Computed values

We ran DFT (r2SCAN) on Rb3LaF7 (space group Cm, #8) and found that its ΔEf is -3.17 eV per atom.
We ran r2SCAN+rVV10 shifted to the HSE06 gap on Ba8P3NBr4 (space group R-3m, #166) and found that its no(589 nm) is 2.69 and its nc(589 nm) is 2.57.